{"formula": "Si substituting for Al at the coincidence interface of Al3Sc(111) with O-terminated α-quartz SiO2(0001)", "case": "most stable site, one solute atom per 0.87 nm², matched at 3:4 surface cells, rotated by 30°, SiO2 strained by 1.7% and 1.7%", "xc": "r2SCAN", "remark": "an idealized interface, with no sites tried inside the SiO2; the partner has distorted; a lower structure may exist", "d_min(Si-Al) at the Si solute [Å]": 2.41, "d_min(Si-Sc) at the Si solute [Å]": 2.56, "d_min(Si-O) at the Si solute [Å]": 3.08, "Bader charge of the silicon solute [e]": -2.38, "Si solute Voronoi volume [Å3]": 17.3}